Computed values

According to GGA-PBEsol, rhombohedral GeTiSn₂O₈ (R3m) (remark: doubtful: the cell and its end members may not have kept one structure) has an energy of mixing from GeTi3O8 and GeSn3O8 in the R3m structure of -16.80 meV/atom.